hexagonal La2O3 [P-3m1], F on O's site next to Zr on La's site, charge -1, spin 1/2, on the O site with 6 La at a mean 2.73 Å, about C1 symmetry by DD-PBE0 on HSE06 geometries (remark: the cell is far too small for this state) → total spin population on the F atoms 0.00 electrons, total spin population on the La atoms 0.54 electrons, total spin population on the O atoms 0.46 electrons, total spin population on the Zr atoms 0.00 electrons
HfSiO4 [I41/amd], F on O's site next to Si on Hf's site, charge 0, spin 1/2, about C1 symmetry by r²SCAN on HSE06 geometries → total spin population on the F atoms 0.04 electrons, total spin population on the Hf atoms 0.01 electrons, total spin population on the O atoms 0.31 electrons, total spin population on the Si atoms 0.65 electrons
beta-Ga2O3 [C2/m], F on O's site next to Mg on Ga's site, charge +1, spin 1/2, on the O site with 3 Ga at a mean 1.91 Å and the Ga site with 6 O at a mean 2.00 Å, about C1 symmetry by DFT-HSE06 → total spin population on the F atoms 0.00 electrons, total spin population on the Ga atoms -0.01 electrons, total spin population on the Mg atoms 0.00 electrons, total spin population on the O atoms 1.02 electrons